Simulation summary

pristine (100) surface of TiN, MoCl5 adsorbed on a full inhibitor layer of hexafluoroacetylacetone (enol) (bound by Hhfac → C5HO2F6* + ½ H2; 2.8 per nm²), 1.78 nm² surface unit cell, gas-phase pressure of 10 Pa by transition-state theory on r2SCAN+rVV10 (remark: not checked against measurements; the adsorbed precursor is ionized, so this holds only at about one per cell; with estimated vibrations) => log10 of the equilibrium fractional coverage by the intact molecule at 400 °C, ignoring reactions -7.6
bixbyite In2O3 (Ia-3), Hg on In's site, in its lowest form at each charge by hybrid DFT (HSE06) (remark: not checked against measurements) => lowest principal value of the defect elastic dipole, q = -1, Fermi energy at the valence-band maximum (expansion positive) 6.4 eV, P2 (principal elastic dipole components ordered P1 ≤ P2 ≤ P3, positive = expansive), q = -1, EF = E_VBM 7.9 eV, P_max(q = -1, EF = E_VBM), largest eigenvalue of the elastic dipole tensor (positive = expansion) 8.0 eV
bare Rh(111) surface, Cl atom (bonded to 3 Rh of the surface) of the adsorbed product of the step AlCl3 → AlCl2* + Cl*, at a coverage of 1.01/nm² by PBEsol ΔSCF on r2SCAN+rVV10 geometries (remark: not checked against measurements; the product may have lower forms) => BE(Cl 2p3/2) + Φ(adsorbate-free surface) − BE(Cl 2p3/2, Cl bonded to Al in AlCl3 gas) -2.45 eV
amorphous InGaZnO4 (a-InGaZnO4), Zn atom (bonded to 5 O; 3.39 Å from the defect) at interstitial H (charge -1; as H on metal; nearest metals In at 1.9 Å, Ga at 2.0 Å, Zn at 2.6 Å, Ga at 3.1 Å and Zn at 3.4 Å) by DFT (r2SCAN) (remark: such values missed their lab check; a learned potential made the glass; usually not the lowest form at this charge) => zinc-67 quadrupolar coupling C_Q 20.1 MHz, quadrupole asymmetry parameter η 0.11
rock-salt MgO with 4 Be for Mg in 16 formula units, one quasi-random cell, (001) film at +2% biaxial strain, space group P1 by r2SCAN+rVV10 (remark: not checked against measurements) => effective co-ordination number of magnesium 5.7, maximum deviation of magnesium from its ideal crystallographic position 0.27 Å, maximum deviation of oxygen from its ideal crystallographic position 0.31 Å
zinc-blende gallium arsenide, phosphorus at an interstitial site, charge +1, defect conc. 1E20 cm-3, w/o free-carrier scattering by r2SCAN + T-matrix and Boltzmann transport (remark: this method missed its lab check on dopants that give free carriers; the defect's scattering is probably a little low) => κL (300 K, massless defect, IFC perturbation only) 17.3 W m-1 K-1
pristine Mo(110), reaction MoCl5 → MoCl4* + Cl* at a full inhibitor layer of methanethiol (bound by MeSH → CH3S* + ½ H2; 7.8 per nm²), 1.54 nm² surface unit cell, gas-phase pressure of 10 Pa by transition-state theory on r2SCAN+rVV10 (remark: not checked against measurements; a product has no bond to the surface, and might desorb; an unconfirmed saddle; each molecule is taken to wait as the bound ion; the adsorbed precursor is ionized, so this holds only at about one per cell; the product can fall back, so it assumes a further step that takes 1 s; with estimated vibrations) => log10(net TOF / s⁻¹) at 250 °C, without competing reactions -10.5, log10(net TOF / s⁻¹) at 400 °C, without competing reactions -8.5, log10(net TOF / s⁻¹) at 550 °C, without competing reactions -7.1
pristine Cu(111), SiH2I2 adsorbed on a full inhibitor layer of aniline (bound by aniline → C6H6N* + ½ H2; 5.4 per nm²), less one molecule per cell,, 1.48 nm² surface unit cell, gas-phase pressure of 10 Pa by transition-state theory on rev-vdW-DF2//r2SCAN+rVV10 (remark: not checked against measurements; with estimated vibrations) => log10 of the equilibrium fractional coverage by the intact molecule at 400 °C, ignoring reactions -11.2
the gas-phase dissociative ionization e⁻ + HCHO → HCO⁺ + H + 2 e⁻ by ωB97M-V//ωB97X-D3(BJ) (remark: not checked against measurements) => thermochemical threshold at 0 K 11.90 eV
gaseous PtH2⁺, doublet, cation of: platinum dihydride by ωB97X-D3(BJ) => Hirshfeld charge q(Pt) 0.83 e, net charge on each H atom from Hirshfeld population analysis 0.09 e, Hirshfeld Nα − Nβ for the Pt atom 0.95, Hirshfeld spin population per H atom 0.03
sublimation 1/2 Zn2(C10H14NO)2(Et)2(s) → ZnC12H19NO(g) (C10H14NO has SMILES Cc1cccc(CC(C)(C)[O-])n1), molecular crystal, space group P1, 1 formula unit per primitive cell by r2SCAN+rVV10//rev-vdW-DF2 (remark: the same calculation in rev-vdW-DF2 missed its lab check on differences between like compounds) => static sublimation energy without vibrational contributions 173.9 kJ mol⁻¹, molar enthalpy of sublimation at T = 298 K, taken as the electronic sublimation energy minus 2RT 168.9 kJ mol⁻¹
titanium-doped tetragonal-phase Hf0.5Zr0.5O2 (P42/nmc), doping level 6.25% of cation sites, in-plane cell vectors of the polar phase's (111) plane scaled by -2% biaxial strain, own orientation of lowest energy, one special quasi-random Hf15Zr15Ti2O64 cell by DFT-LDA (remark: not checked against measurements; the tetragonal cell is distorted, and is tetragonal only on average) => short lattice constant of the pseudocubic cell 5.025 Å, median of the three pseudocubic lattice parameters 5.049 Å, largest pseudocubic lattice parameter 5.164 Å
gaseous tetrakis(dimethylamino)silane (Si(NMe2)4), N atom (bonded to 2 C and Si; one of 4 alike), single molecule in vacuum by r2SCAN+rVV10 => N–C bond length 1.45 Å, N–Si bond length 1.72 Å
HfF4(100) with one added HfF4 unit, added Hf atom (originally bonded to 6 F) carrying 1 CH3 (the surface has 1 F fewer), 1.52 nm² cell by r2SCAN+rVV10 => net Bader charge on the Hf atom 2.75 e, combined Bader charge of the ligands -0.49 e, Hf atom outward displacement 0.01 Å, shortest Hf-surface bond distance, d_min 2.05 Å, number of bonds still linking the Hf atom to the surface 4
silicon nitride wet-etch step in which water, aided by NH3, cleaves the Si-N bond of the model cluster Si(OH)3-NHSiH3 in aqueous solution, 3 additional explicit H₂O, etchant at 1 mol L⁻¹, associative reaction path by ωB97M-V/C-PCM//B3LYP-D4 (remark: this method missed its lab check; the change with temperature is unreliable; ωB97M-V's Si-N barriers are far below those from measured etch rates) => lg(k/s⁻¹) per bond from Eyring theory at 80 °C and c(etchant) = 1 mol/L 0.9
pristine W(110), reaction MoF6 → MoF5* + F* at a full inhibitor layer of pyridine (bound by pyridine → C5H4N* + ½ H2; 4.7 per nm²), 1.48 nm² surface unit cell, gas-phase pressure of 10 Pa by transition-state theory on rev-vdW-DF2//r2SCAN+rVV10 (remark: not checked against measurements; each molecule is taken to wait as the bound ion; from a constrained structure, not a true saddle; other bonds change too; the adsorbed precursor is ionized, so this holds only at about one per cell; the inhibitors move aside, over an unknown barrier; the top may be a constrained point on the way into the layer; with estimated vibrations) => Arrhenius activation energy for reaction from the adsorbed state (400 °C) 1.61 eV, log10(k/s⁻¹) from the adsorbed state at 400 °C 0.1, log10 of the forward rate per site in s⁻¹ at 400 °C, ignoring the reverse reaction 0.1
oxygen vacancy near the Al2O3/Al0.25Ga0.75N(0001) interface, 3.9 Å into amorphous Al2O3 from interface 2 (N face, (000-1), of Al0.25Ga0.75N), site bonded to 4 Al by TASK (remark: one site in one model; a lower structure may be missing; the same calculation in HSE06 missed its lab check) => Hubbard U of the defect level, U_eff, with q = +1 as the middle charge state -1.39 eV
(-211) twin grain boundary in monoclinic HfO2 by hybrid DFT (HSE06) (remark: not checked against measurements) => interfacial energy of the grain boundary 1.436 J/m^2
solid Nb(NEt2)5, P1 molecular crystal, primitive cell of 3 formula units by rev-vdW-DF2 => mean Nb-N bond length 2.047 Å, minimum intermolecular H–H distance 2.07 Å, smallest intermolecular C–H separation 2.74 Å, minimum intermolecular C–C distance 3.56 Å
otherwise clean silicon (001)-(2×1) surface, reaction CH3* + H* → CH4(g) (recombinative desorption) at neighbouring atoms of two dimers in one row (Si-CH3 and Ge-H), 2.36 nm² surface cell by transition-state theory on rev-vdW-DF2//r2SCAN+rVV10 (remark: r2SCAN+rVV10 missed its lab check on barriers) => log₁₀ of the first-order rate constant for barrier crossing at 400 °C, in s⁻¹ -2.7, log₁₀ of the first-order rate constant for barrier crossing at 600 °C, in s⁻¹ 0.9, log₁₀ of the first-order rate constant for barrier crossing at 800 °C, in s⁻¹ 3.2, log₁₀ of the first-order rate constant for barrier crossing at 1000 °C, in s⁻¹ 4.7
gas-phase ion-pair formation e⁻ + i-C4H10 → iBu⁺ (rearranged) + H⁻ + e⁻, parent molecule: isobutane by ωB97M-V//ωB97X-D3(BJ) (remark: not checked against measurements) => thermochemical threshold at 0 K 9.90 eV
a free-standing (101) film of 6 cation layers cut from rutile (P42/mnm) SnO2, with 1 HF taken up on each face per 27 Å² cell by r2SCAN on r2SCAN+rVV10 geometries (remark: not checked against measurements) => surface energy per unit area (mean of both faces, relative to the crystal and free HF at 0 K) 0.45 J/m^2, E − E(bulk P42/mnm rutile + free HF) at 0 K 125.8 meV per cation, ΔE_ads per HF vs. the bare slab (exothermic if negative) -2.169 eV
gas-phase reaction Al(CH3CH(CH3)O)(CH3)2 + Si(OH)(NH2)3 → Al(CH3CH(CH3)O)(OSi(NH2)3)(CH3) + CH4, second reactant: a molecular model of a silanol on nitride; surface modeled: silicon nitride by ωB97M-V//ωB97X-D3(BJ) (remark: not checked against measurements; the new group bends back onto the metal, which a surface may not allow) => reaction enthalpy ΔHr (298 K) -204.6 kJ mol⁻¹, reaction Gibbs free energy (T = 100 °C, p = 1 bar) -174.3 kJ mol⁻¹, reaction Gibbs free energy (T = 200 °C, p = 1 bar) -165.8 kJ mol⁻¹, reaction Gibbs free energy (T = 300 °C, p = 1 bar) -157.1 kJ mol⁻¹, reaction Gibbs free energy (T = 400 °C, p = 1 bar) -148.3 kJ mol⁻¹
a-In-Sn-Zn-O with an In:Sn:Zn atomic ratio of 3:1:2 by DFT (r2SCAN) (remark: a learned potential made the glass; not checked against measurements) => fraction of O atoms with coordination number 3 32 %, fraction of O atoms with coordination number 4 67 %, fraction of O atoms with coordination number 5 1 %
bare Ir(111), C atom (in C14H17Ru; bonded to H, 2 C and Ru; one of 4 alike) of reacted Ru(EtCp)2 (split into C14H17Ru (on Ir) and H (on Ir)), coverage 0.98 per nm² by RPBE ΔSCF on r2SCAN+rVV10 geometries (remark: not checked against measurements; other products may be lower; a charge-transfer final state, so the main line may lie higher) => C 1s core-level shift (CLS), vacuum-aligned by adding the adsorbate-free surface's work function, referenced to C bonded to H, 2 C and Ru in an isolated Ru(EtCp)2 molecule (heavy-neighbour distances 1.43, 1.43 and 2.18 Å) 0.09 eV
wurtzite-structure AlN with 33.3% of its cation sites occupied by Gd, (0001) film, +3% biaxial strain, Al32Gd16N48 SQS cell, homogeneous polarization switching via the h-BN-like structure by DFT (PBEsol) (remark: not checked against measurements) => ΔEsw (switching barrier) 201.2 meV per formula unit, energy of the switched state referenced to the as-built state, dopants staying on the same sites 1.3 meV per formula unit
reaction Ti(CH3CH(CH3)O)2* → Ti(CH3CH(CH3)O)(CH3C(CH3)O)* + H* on Al-terminated Al3Ti(110) by optB88-vdW//rev-vdW-DF2 (remark: the same calculation in rev-vdW-DF2 missed its lab check; the barrier may be too low, as DFT didn't follow the whole path) => reaction barrier measured from the adsorbed reactant 0.94 eV
dissociation of adsorbed cyclo[CH(SiH2)CHCHCHCH] into adsorbed Cp and SiH2 on Si-terminated IrSi(011) (lattice parameters b < a < c) by r2SCAN+rVV10//rev-vdW-DF2 (remark: not checked against measurements) => reaction energy E_rxn, non-interacting separate adsorbates 0.30 eV
gaseous AlMe(OiPr), name: isopropoxo(methyl)aluminium by B2GP-PLYP-D3(BJ)//ωB97X-D3(BJ) (remark: not checked against measurements) => first vertical ionization energy 7.16 eV, adiabatic IP 6.20 eV, vertical EA 0.74 eV, adiabatic EA 1.05 eV, vertical photodetachment energy of the anion 1.31 eV
the gas-phase reaction GaMe2(OiPr) + H2O → GaMe(OH)(OiPr) + CH4 by transition-state theory on PBE0-D3(BJ) (remark: not checked against measurements; the barrier from the reactants' complex may be much higher) => log10 k_eff (s⁻¹) per molecule at 100 Pa co-reactant pressure and 200 °C -4.3, log10 k_eff (s⁻¹) per molecule at 100 Pa co-reactant pressure and 300 °C -3.1, log10 k_eff (s⁻¹) per molecule at 100 Pa co-reactant pressure and 400 °C -2.3
interstitial O atom in the vicinity of the a-Al2O3/a-InGaZnO4 interface, a-Al2O3 side, 5.0 Å from interface 2, nearest neighbors 2 Al and 1 O (q = 0), 3 Al (q = -2) by DFT (r2SCAN) (remark: one site in one model; a metastable level in HSE06; not converged with the cell's size; the same calculation in HSE06 missed its lab check) => Fermi level above the amorphous InGaZnO4 VBM at which charge states 0 and -1 have equal formation energy 1.30 eV, Fermi level above the amorphous InGaZnO4 VBM at which charge states -1 and -2 have equal formation energy 1.15 eV
the gas-phase dissociation InMe(NH2) → InMe + NH2 by B2GP-PLYP-D3(BJ)//ωB97X-D3(BJ) (remark: not checked against measurements) => BDE at 0 K 1.58 eV